{"compound": "isolated GaN(11-20) slab of 16 cation planes built from the P6_3mc wurtzite phase", "system": "zero adsorbate coverage", "method": "PBEsol on r2SCAN+rVV10 geometries", "remark": "not checked against measurements", "γ_surf (mean of both faces) [J m-2]": 1.9, "energy above the bulk wurtzite phase (P63mc) [meV per cation]": 208.0, "unsigned vacuum potential jump ΔV_vac between opposite faces [eV]": 0.00}
{"compound": "reaction SiC* → C* + Si* on Si-terminated MnP-type RhSi(011) (axes b < a < c)", "method": "rev-vdW-DF2", "remark": "this method missed its lab check; the surface itself rearranges", "forward activation barrier from the adsorbed reactant [eV]": 0.34}
{"compound": "carbon at the coincidence-lattice interface between the (110) face of Mo and the (001) face of TiN", "system": "1 solute per 0.84 nm², 12:10 surface unit cell match, twist angle 26.2°, TiN strain -1.9% and -4.1%", "method": "DFT-PBEsol", "remark": "the same calculation in r2SCAN missed its lab check; an idealized interface, with no sites tried inside the TiN; the fracture surfaces are metastable", "free-surface minus interface segregation energy per solute atom (Rice-Wang, negative = embrittling), with the solute on the Mo fracture surface [eV]": 0.36}
{"compound": "underdense amorphous InGaZnO4 of density 5.24 g/cm³", "system": "O atom (bonded to 1 In, 1 Ga and 1 Zn; 3.54 Å from the defect) at interstitial H (charge +1; as a hydroxyl; nearest metals Zn at 2.5 Å, In at 2.7 Å, Ga at 3.2 Å, Ga at 3.4 Å and Zn at 3.5 Å)", "method": "DFT-r2SCAN", "remark": "not checked against measurements; a learned potential made the glass; without the cell's charged background, about 0.2 eV higher per unit of positive charge; with the core hole its sign may differ", "O 1s binding energy shift without final-state effects, relative to the O average in the defect-free film [eV]": -0.01, "defect-induced initial-state shift in the O 1s binding energy of the same atom [eV]": 0.12}
{"compound": "iron at the coincidence-lattice interface of copper (111) with the (0001) face of β-phase Si3N4", "system": "substituting on the most compressed Cu site, one solute atom per 0.50 nm², matched at 9:1 surface cells, rotated by 0°, Si3N4 strained by -0.3% and -0.3%", "method": "DFT-r2SCAN", "remark": "not checked against measurements; an idealized interface, with no sites tried inside the Si3N4", "segregation energy relative to a substitutional site in bulk Cu (negative = favorable segregation) [eV]": 0.00}
{"compound": "amorphous SiO2 with an amorphous Y2O3 overlayer", "system": "model's 35 Si atoms bonded to four O in the amorphous SiO2 in a stack", "method": "PBEsol on HSE06 geometries", "remark": "atoms' shifts narrowly missed their lab check; one small model of the interface; the frozen core made Si's shifts 12% too large in test molecules", "site-averaged Si 2p XPS binding energy shift from the mean peak position inside the amorphous SiO2 (initial-state approximation) [eV]": -0.18, "minimum initial-state ΔBE(Si 2p) vs. mean line in the a-SiO2 interior [eV]": -1.21, "Si 2p ΔBE_max (initial state, vs. a-SiO2 interior mean) [eV]": 0.59}
{"compound": "pristine C54-TiSi2(001)", "system": "reaction Mo(CO)6 → Mo(CO)5* + CO* (with further changes of bonds), cell footprint 1.57 nm²", "method": "RPBE//r2SCAN+rVV10", "remark": "r2SCAN+rVV10 missed its lab check on barriers; other bonds change too; the slab has a lower form", "ETS − E(separated reactants) [eV]": -0.29}
{"compound": "substrate-free film with 6 layers of cations cut parallel to (100) from a theta-phase Al2O3 crystal (C2/m)", "system": "indices based on a 11.8 × 2.9 × 5.6 Å unit cell, 2×1 supercell, coverage of 1 H2O per 33 Å² on each side", "method": "r2SCAN+rVV10", "remark": "not checked against measurements", "cation layer 1 effective coordination number (layers numbered from the surface, mean of top and bottom)": 4.7, "cation layer 2 effective coordination number (layers numbered from the surface, mean of top and bottom)": 4.9, "cation layer 3 effective coordination number (layers numbered from the surface, mean of top and bottom)": 4.9}
{"compound": "gaseous Zr(OiPr)4", "system": "name: tetraisopropoxozirconium", "method": "ωB97M-V without VV10//ωB97X-D3(BJ)", "remark": "not checked against measurements", "α_iso (static, electronic) [Å3]": 31.4}
{"compound": "V_O with added H near the a-Al2O3/a-InGa3Zn2O8 interface", "system": "at a depth of 2.6 Å in amorphous InGa3Zn2O8 from interface 1", "method": "DFT-r2SCAN", "remark": "one site in one model; the passivant doesn't stay bonded at the defect; not checked against measurements", "energy required to remove the H atom to a free neutral atom at fixed defect charge +1 [eV]": 3.17}
{"compound": "a-InGaO (In:Ga = 1:5)", "system": "O atom (bonded to 3 Ga at 1.81 to 1.98 Å) (the lower in coupling of 2 such), quenched structure 2, no defects", "method": "LAK on r2SCAN geometries", "remark": "such values missed their lab check; a learned potential made the glass; the sign means little, as η is near 1", "¹⁷O quadrupolar coupling constant C_Q [MHz]": -3.59}
{"compound": "ZrO2", "space_group": "P42/nmc", "system": "interstitial H, with the pure elements as reservoirs", "method": "DFT-HSE06", "remark": "not checked against measurements", "defect formation energy with EF halfway between the VBM and CBM [eV]": 0.30, "equilibrium charge state for a mid-gap Fermi level [e]": 1, "energy of formation for net charge +1 with the electron chemical potential at the VBM [eV]": -2.56, "energy of formation for net charge -1 with the electron chemical potential at the VBM [eV]": 5.66}
{"compound": "Dy-doped wurtzite AlN with Dy on 8.33% of cation sites", "system": "fully relaxed, single Al44Dy4N48 SQS, single domain", "method": "DFT-HSE06", "remark": "not checked against measurements", "stiffness tensor element c11 [GPa]": 357, "stiffness tensor element c12 [GPa]": 140, "stiffness tensor element c13 [GPa]": 117, "stiffness tensor element c33 [GPa]": 328, "stiffness tensor element c44 [GPa]": 109}
{"compound": "clean Si(001)-2x1, Ge top layer", "system": "reaction GeH4(g) → GeH3* + H* (dissociative adsorption) at the two atoms of one dimer (bare Ge and bare Ge), cell cross-section 2.36 nm² parallel to the surface", "method": "r2SCAN+rVV10", "remark": "not checked against measurements", "ΔE_ads before reaction (negative if bound) [eV]": -0.38, "product energy referenced to the separated reactants [eV]": -1.73}
{"compound": "initially bare W(110), after adsorbing 4.7 Cl per nm²", "system": "removal of one surface atom as W(g), 0.85 nm² cell", "method": "r2SCAN+rVV10", "remark": "not checked against measurements; an upper bound", "removal energy at the easiest site found, with any ligands taken from the surface [eV]": 9.37}
{"compound": "amorphous oxide with a metal composition of In:Ga:Zn = 5:1:6", "system": "mean spectrum of 8 random O atoms, defect-free, melt-quenched sample 1, broadened by 1 eV, energy scale aligned to the experimental peak of ZnO", "method": "r2SCAN with a full core hole", "remark": "such values missed their lab check; a learned potential made the glass", "rising-edge energy at 0.25 Mb in the O K-edge absorption spectrum [eV]": 531.84, "spectral centroid Ec of the oxygen K-edge absorption in the range 528 to 548 eV [eV]": 538.41, "position of the 1st of 2 absorption peaks at the O K edge [eV]": 534.3, "O K-edge absorption peak energy (2nd of 2 peaks) [eV]": 538.2}
{"compound": "CuAl2", "space_group": "I4/mcm", "system": "S trapped at a vacancy of Cu, S next to 5 Al and 1 Cu, one Al atom moved from its own site to a site of Cu, including the vacancy's formation, S taken from S2 gas, removed Cu referred to the pure element", "method": "DFT-r2SCAN", "remark": "not checked against measurements", "solution energy without ZPE correction [eV]": 0.40, "heat of solution with zero-point correction [eV]": 0.43}
{"compound": "Mo5Ge3C", "space_group": "P63/mcm", "system": "crystal structure from r2SCAN", "method": "LAK", "average Fermi velocity [×10⁵ m/s]": 3.41}
{"compound": "Ru", "space_group": "P63/mmc", "system": "free-standing 0.21 nm thick (0001) film, 1 atomic layer", "method": "RPBE on rescaled r2SCAN geometries", "remark": "this method missed its lab check on elements' work functions", "WF [eV]": 5.02}
{"compound": "free-standing (110) slab of tetragonal (P42/nmc) HfO2 with 6 cation layers", "system": "clean surfaces, biaxial strain ε = -1.5%, indices of the 3.6 × 3.6 × 5.2 Å bulk cell", "method": "r2SCAN+rVV10", "remark": "not checked against measurements; it may have no barrier to the lower form; only metastable; the k-mesh can miss a band edge", "mean ionization potential (IP) of the top and bottom surfaces [eV]": 7.71, "E_vac − E_CBM averaged over both faces [eV]": 3.65, "computed Eg (counting any surface states) [eV]": 4.1}
{"compound": "hydroxylated tetragonal SrTiO3(001), SrO-ended, with 3.3 OH that bridge two Sr and 3.3 lattice OH per nm²", "system": "etch step *Sr + *OH + HI(g) → *Sr-I + H2O(g) (HI turning OH into H2O, with its I going to Sr), simulation cell with a 1.21 nm² cross-section parallel to the surface", "method": "ωB97M-V//r2SCAN+rVV10", "remark": "not checked against measurements; the surface is metastable, as it has a lower form", "ΔE_rxn (separated reactants → separated products) [eV]": -1.36}
{"compound": "diamond-cubic Ge", "system": "F_i–N_Ge complex, 0 charge state, lattice parameters fixed at experimental values", "method": "DFT-r2SCAN", "remark": "such values missed their lab check; one k-point can split like atoms by about 0.3 eV", "initial-state Ge 2p core-level binding energy shift relative to the pristine crystal for an atom 2.0 Å from the defect center [eV]": 0.46, "initial-state Ge 2p core-level binding energy shift relative to the pristine crystal for an atom 2.2 Å from the defect center [eV]": 0.40, "initial-state Ge 2p core-level binding energy shift relative to the pristine crystal for an atom 2.3 Å from the defect center [eV]": 0.37, "initial-state Ge 2p core-level binding energy shift relative to the pristine crystal for an atom 3.0 Å from the defect center [eV]": 0.17, "initial-state Ge 2p core-level binding energy shift relative to the pristine crystal for an atom 3.6 Å from the defect center [eV]": 0.11, "initial-state Ge 2p core-level binding energy shift relative to the pristine crystal for an atom 3.7 Å from the defect center [eV]": 0.13}
{"compound": "clean Mo(110)", "system": "reaction MoCp2H2 → MoH(C5H5)2* + H* (MoCp2H2 = bis(cyclopentadienyl)dihydridomolybdenum) at a full inhibitor layer of acetylacetone (enol) (bound by Hacac → C5H7O2* + ½ H2; 3.3 per nm²), 1.54 nm² periodic slab, gas held at 10 Pa", "method": "transition-state theory on rev-vdW-DF2//r2SCAN+rVV10", "remark": "not checked against measurements; a structure isn't fully relaxed; from a constrained structure, not a true saddle; the top may be a constrained point on the way into the layer; with estimated vibrations", "decadic logarithm of the rate coefficient in s⁻¹ for reaction out of the adsorbed state at 250 °C": -44.0}
{"compound": "aqueous cleavage of the Ge-Cl bond of Ge(OH)3-Cl by HF with H3O⁺", "system": "microsolvated by 3 additional H2O, c(preassociated etchant) = 1 mol/L, associative path", "method": "ωB97M-V/C-PCM//B3LYP-D4", "remark": "this method missed its lab check; the change with temperature is unreliable", "per-bond log10 TST rate (rate in s⁻¹) for 1 M preassociated etchant at T = 80 °C": 2.0}